Calculated properties

compound & symmetry & system & functional & remark & result \\
\hline
NiGa4Al & I4/mcm & In on the Ga site (In_{Ga}), 1 in 16 & DFT-LDA & doubtful: it includes the strain energy of another functional's geometry & substitution energy 0.42 eV \\
YRh2GaSi & P4/nmm & neutral vacant Y site (Va_{Y}), 30-atom cell, from the pure elements & MACE-MPA-0 (machine-learned potential) & - & defect formation energy 3.81 eV \\
CdPSe2S & C2/m & - & r²SCAN+D3(BJ)-ATM & - & energy of formation -0.48 eV per atom \\
Heusler Ni2CuSb & - & neutral vacant Cu site (Va_{Cu}), 32-atom cell & DFT-LDA & - & density of states within about 0.4 eV of the Fermi level 0.555 states/eV per atom \\
Li2RuBr6 & P-31m & 2D sheet, 2 layers & r²SCAN+D3(BJ)-ATM & - & net moment 0.22 μB per atom \\
CoAsO4 & C2/m & 2D sheet, 1 layer & DFT-LDA & doubtful & hole mass (harmonic mean over directions) 4.120 m_e \\
ScZnVO4 & Imma & S substituting for O (next to 2 Sc, 1 V and 1 Zn), 1 in 16 & r²SCAN+D3(BJ)-ATM & - & spin polarisation near the Fermi level 99.96 %; net spin moment of the cell 8 μB; largest spin moment on one atom 1.663 μB \\
Mg3Y2Sc & P4/mmm & (110) facet, 7.8 Å film & DFT (PBEsol) & - & surface energy 1.07 J/m² \\